First-principles data

| Crystal | Symmetry | System | Method | Remark | Result |
|---|---|---|---|---|---|
| a-InZnO (In:Zn = 1:1) | - | H atom (of a hydroxyl; nearest O at 0.975 and 2.12 Å; its O has In at 2.13 Å (which has 6 O), In at 2.24 Å (6 O)) at interstitial H (charge +1; as a hydroxyl; nearest metals In at 2.6 Å, In at 2.6 Å, In at 2.8 Å, Zn at 2.9 Å and Zn at 3.1 Å) | LAK on r²SCAN geometries | such values missed their lab check, which had only other elements; a learned potential made the glass | quadrupole coupling C_Q of ²H 0.268 MHz; field-gradient asymmetry η 0.04 |
| gaseous GeCl3(NSi2H6) | - | name: trichloro(disilylamino)germane | binary-encounter-Bethe (BEB) theory on Hartree-Fock orbitals with an ωB97M-V threshold | this method missed its lab check | peak total electron-impact ionization cross section 20.7 Å² |
| MoO2Br2 adsorbed on Si-terminated tetragonal MoSi2(112) precovered with 5.6 I per nm² | - | 1.24 nm² cell | rev-vdW-DF2 | the surface itself rearranges; the layer rearranges into a higher form than its reference, and a lower one may exist; the search may have missed a lower arrangement of the layer | net Bader charge on the adsorbate -2.42 e; work function change on adsorption -0.09 eV; highest harmonic wavenumber of the adsorbate 621 cm-1 |
| amorphous In-Ga-Zn oxide (In:Ga:Zn = 4:2:3) | - | O atom (of a hydroxyl; neighbours Zn at 1.97 Å (which has 4 O), In at 2.11 Å (5 O); H at 0.967 Å; 0.97 Å from the defect) at interstitial H (charge +1; as a hydroxyl; nearest metals Zn at 2.5 Å, In at 2.6 Å, Ga at 2.6 Å, In at 3.3 Å and Ga at 3.4 Å), 1 eV broadening, energy scale calibrated to ZnO's measured peak | r²SCAN with half a core hole | such values missed their lab check; a learned potential made the glass; includes a lasting rearrangement of the glass | onset of the O K-edge absorption (where the cross-section reaches 0.25 Mb) 533.40 eV; centroid of the O K-edge absorption (over 528 to 548 eV) 539.90 eV; peak energy of the O K-edge absorption (1st of 2 peaks) 537.9 eV; peak energy of the O K-edge absorption (2nd of 2 peaks) 542.5 eV |
| amorphous In-Ga-Zn oxide (In:Ga:Zn = 3:2:1) | - | O atom (bonded to 1 In and 2 Ga; 3.82 Å from the defect) at interstitial H (charge -1; as a hydroxyl; nearest metals Zn at 2.4 Å, Ga at 2.4 Å, Ga at 2.5 Å, Ga at 2.7 Å and In at 2.9 Å) | HSE06 on r²SCAN geometries | such values missed their lab check; a learned potential made the glass; metals trap two of the electrons, and in HSE06 such forms are almost never as stable as charge +1; includes a lasting rearrangement of the glass | quadrupole coupling C_Q of ¹⁷O 5.69 MHz |
| bimolecular gas-phase exchange ZrF$_{4}$ + SiH(CH$_{3}$)$_{3}$ → ZrHF$_{3}$ + SiF(CH$_{3}$)$_{3}$ | - | - | ωB97X-D3(BJ) | - | activation entropy at 298 K and 1 bar (from separated reactants, singlet path) -157.9 J/(mol K); zero-point contribution to the activation enthalpy (from separated reactants, singlet path) 3.8 kJ/mol |
| missing oxygen atom in amorphous In-W-Zn oxide with In, W and Zn in the atomic ratio 3:1:2 | - | Fermi level at the conduction band edge, relative to ½O$_{2}$ | HSE06 | a learned potential made the glass; not checked against measurements; single trapped electrons weren't searched, and may be lower in hybrids; some of its traps are shallow in r2SCAN, and may ionise in a larger cell; at some sites another trap is over 1 eV lower | standard deviation over sites of the formation energy (charge 0) 0.46 eV |
| gas-phase dissociation Si(NMe2)(OH)⁺ → Si(OH) + NMe2⁺ (rearranged) | - | - | ωB97M-V//ωB97X-D3(BJ) | not checked against measurements | dissociation energy at 0 K 1.49 eV |
| NH$_{2}$/H-terminated Si(100)-(2×1), one of each per dimer, with all NH$_{2}$ groups on the same side of the dimer row | - | reaction N-H* + SiH2Cl2 → N-SiH2Cl* + HCl (first ligand exchange), 1.18 nm² surface cell | ωB97M-V//r²SCAN+rVV10 | not checked against measurements | adsorption energy before reaction (negative if bound) -0.48 eV |
| Ge(100)-(2×1), with one OH and one H on each dimer, and every OH on the same side of the row | - | reaction O-H* + Sn(NMe2)4 → O-Sn(NMe2)3* + HNMe2 (first ligand exchange), 1.28 nm² cell | ωB97M-V//r²SCAN+rVV10 | not checked against measurements | adsorption energy before reaction (negative if bound) -1.13 eV; reaction energy (from the separated reactants to the separated products) -1.11 eV; reaction energy (from the separated reactants to the separated products, at the best site found) -1.16 eV; reaction energy (from the separated reactants to the adsorbed products, before desorption) -1.50 eV; desorption energy of the gaseous product 0.39 eV |
| clean a-HfO$_{2}$ slab | - | reaction HfCl4 → HfCl3* + Cl* (dissociative adsorption), 1.19 nm² supercell | HSE06-D3(BJ)//r²SCAN+rVV10 | r2SCAN+rVV10 missed its lab check on barriers; a higher saddle may lie on the way; a lower path may exist; one patch of a glass that a learned potential made | activation barrier (from the adsorbed state) 1.18 eV |
| HCOOH adsorbed on the (211) face of iridium with an existing adlayer of 1.6 EtCp/nm² | - | surface cell area 1.82 nm² | RPBE//rev-vdW-DF2 | the same calculation in rev-vdW-DF2 missed its lab check on clean surfaces; the clean surface's cell may differ in width | change in adsorption energy from the clean surface (positive if weaker) 0.16 eV |
| Re–Ir pair (neutral atoms, isolated) | - | lowest electronic state obtained, classical binary collision, repulsive part of the potential only, energy in the centre-of-mass frame | scalar-relativistic CCSD(T) | not checked against measurements; less sure, as one determinant describes the pair poorly | momentum-transfer cross section (at 100 eV) 5.19 Å² |
| hexagonal lanthanum oxide | #164 | Ti dopant on a La site (Ti$_{La}$), charge 0, spin 1/2, about Cs symmetry, nucleus: La with 7 O at 2.37 to 2.79 Å, 3.95 Å from the atom with the most spin, mean of 2 alike | PBEsol on HSE06 geometries | - | net spin on the atom (in its Voronoi cell) 0.010 electrons |
| Sr-substituted polar orthorhombic Hf$_{0.25}$Zr$_{0.75}$O$_{2}$ with Sr on 6.25% of cation sites and 3.12% of the O sites vacant to compensate it | - | no applied stress, one quasirandom Zr$_{23}$Hf$_{7}$Sr$_{2}$O$_{62}$ supercell, lowest-energy route found for polarity inversion of 32 f.u., path unconstrained | r²SCAN+rVV10 | not checked against measurements | switching barrier 22.8 meV per formula unit |
| InSb:Zn (F-43m, N_Zn = 4.5×10²⁰ cm⁻³, 3.12% of In sites) | - | periodic impurity array (q = 0), undoped r2SCAN+rVV10 latt. params., w/o SOC | TASK on r²SCAN geometries | the same calculation in HSE06 missed its lab check | calculated change in the band gap (undoped host with as many holes in jellium) 0.004 eV; rise of the absorption edge (undoped host with as many holes in jellium) 0.410 eV; optical effective mass (undoped host with as many holes in jellium) 0.364 m_e; unscreened plasma energy (undoped host with as many holes in jellium) 1.31 eV |